DFT results

r²SCAN+rVV10 run on freestanding GaN thin film with (100) surfaces and 8 cation layers derived from the Fm-3m rocksalt structure, cell: 2×2, cell area: 36 Å², H2O uptake: 2 per face per cell (remark: not checked against measurements; it may have no barrier to the lower form; only metastable) finished: avg. bond length of surface N (CN = 4) = 1.99 Å, average Bader charge of surface N_4c = -1.59 e, avg. M–NH2 bond length (surface NH2, bound to 2 cations) = 1.97 Å, mean net Bader charge of NH2 bridging 2 cations at the surface = -0.57 e, avg. bond length of surface O (CN = 4) = 2.04 Å, average Bader charge of surface O_4c = -1.33 e
PBEsol ΔSCF on r²SCAN+rVV10 geometries run on Ir(111), with a quarter layer of O in fcc hollows (2×2), O atom (in CO; bonded to C; one of 2 alike) of reacted Cr(CO)6 (split into C4CrO4 (on Ir), CO2 (with O from the slab, with no bond to the surface) and CO (on Ir)), coverage 0.98 per nm² (remark: its lab check passed, but had no case like this; other products may be lower) finished: O 1s core-level binding energy (CLBE, Fermi-level reference, aligned to one measured peak) = 531.94 eV
RPBE//rev-vdW-DF2 run on reaction (MeCp)* → cyclo[C(CH3)CHCCHCH]* + H* on Al-terminated D023-ZrAl3(110) (remark: not checked against measurements) finished: reaction energy relative to isolated adsorbed species, without coadsorbate interactions = 0.29 eV
transition-state theory on r²SCAN+rVV10 run on hydroxylated rutile SnO2(110) with 4.7 terminal and 4.7 bridging OH groups per nm², reaction OH* + H2S → SH* + H2O (surface group's replacement), 1.29 nm² supercell (remark: not checked against measurements; sensitive to the slab's thickness) finished: base-10 logarithm of the per-site rate (s⁻¹, per free site) of barrier crossing from the gas at 1 Torr and 100 °C = -9.9, base-10 logarithm of the per-site rate (s⁻¹, per free site) of barrier crossing from the gas at 1 Torr and 200 °C = -7.4, base-10 logarithm of the per-site rate (s⁻¹, per free site) of barrier crossing from the gas at 1 Torr and 300 °C = -5.8, base-10 logarithm of the per-site rate (s⁻¹, per free site) of barrier crossing from the gas at 1 Torr and 400 °C = -4.6, log k (base 10, s⁻¹) referenced to the adsorbed state, T = 100 °C = -4.1, log k (base 10, s⁻¹) referenced to the adsorbed state, T = 200 °C = -0.8
PBEsol (partly with r²SCAN force constants) + T-matrix and Boltzmann transport run on GaSb, O-on-Sb substitution (O_Sb), 1×10²⁰ cm⁻³ defects in the -1 charge state, O displaced from the lattice site on relaxation, without phonon–carrier scattering (remark: the same calculation in r2SCAN missed its lab check on dopants that give free carriers; from a small supercell, whose images affect the defect strongly; the host's gap nearly or wholly closes in this functional; sensitive to a small gap between the defect's levels) finished: average defect scattering rate of 0.5 THz phonons from mass contrast alone = 0.048 ns⁻¹, average defect scattering rate of 1 THz phonons from mass contrast alone = 0.89 ns⁻¹, average defect scattering rate of 1.5 THz phonons from mass contrast alone = 8.4 ns⁻¹, average defect scattering rate of 2 THz phonons from mass contrast alone = 31 ns⁻¹, average defect scattering rate of 3 THz phonons from mass contrast alone = 16 ns⁻¹
HSE06 on r²SCAN geometries run on amorphous In-Ga-Zn oxide (In:Ga:Zn = 5:1:3), O atom (bonded to 4 In; to 3 In without the defect; 2.97 Å from the defect) at an O vacancy holding one H (charge -1; as H on metal; the missing O was bonded to 2 In and 2 Zn; nearest metals In at 1.7 Å, In at 2.0 Å, Zn at 2.3 Å, Zn at 2.9 Å and Ga at 3.6 Å) (remark: such values missed their lab check; a learned potential made the glass; it may ionize in a larger cell; metals trap two of the electrons, and in HSE06 such forms are almost never as stable as charge +1) finished: NQCC C_Q for ¹⁷O = 1.88 MHz
r²SCAN run on a-InGaO (In:Ga = 1:1), O atom (bonded to 1 In and 2 Ga; to 2 In and 2 Ga without the defect; 3.49 Å from the defect) at an O vacancy (charge +2; the missing O was bonded to 1 In and 2 Ga; nearest metals Ga at 1.8 Å, In at 1.9 Å, Ga at 2.9 Å, Ga at 3.2 Å and In at 3.7 Å) (remark: such values missed their lab check; a learned potential made the glass) finished: NQCC C_Q for ¹⁷O = 5.83 MHz, electric field gradient asymmetry parameter = 0.76
r²SCAN+rVV10//rev-vdW-DF2 run on step CH3OH* → CH2OH* + H* on COD-precovered Ru(0001) (1.3 COD/nm²), 1.59 nm² cell, cod: 1,5-cyclooctadiene (remark: not checked against measurements) finished: reaction energy relative to isolated adsorbed species, without coadsorbate interactions = -0.36 eV
r²SCAN on HSE06 geometries run on beta-Si3N4, C–Ti defect pair (C_Si–Ti_Si), charge +1, spin 1/2, about C1 symmetry, nucleus: Si with 4 N at 1.72 to 1.73 Å, 1.72 Å from the atom with the most spin, the lower in isotropic coupling's size of 2 such finished: local spin population from Voronoi analysis = 0.007 electrons
B2GP-PLYP-D3(BJ)//ωB97X-D3(BJ) run on gas-phase dissociative ionization e⁻ + Co(CO)2(NO)(PMe3) → Co(CO)2(NO)⁺ + PMe3 + 2 e⁻ (remark: not checked against measurements) finished: thermochemical onset at 0 K = 9.34 eV
LDA on r²SCAN+rVV10 geometries run on bulk α (corundum, R-3c) Ga2O3 (remark: not checked against measurements) finished: energy above bulk β (C2/m) = -6.1 meV per cation
r²SCAN+rVV10 run on bare anatase TiO2(001), etch step *Ti + *OH + HBr(g) → *Ti-Br + H2O(g) (HBr turning OH into H2O; once the site has reacted with 1 HBr), 1.28 nm² cell (remark: the surface is metastable, as it has a lower form) finished: titanium-bromine distance in the product between the atoms that were meant to bond = 4.59 Å